| compound | space group | functional | average bond length from Nb to its 6 closest atoms [Å] | average bond length from Ta to its 6 closest atoms [Å] |
|---|---|---|---|---|
| Ta3NbP4 | C2 | PBEsol | 2.519 | 2.518 |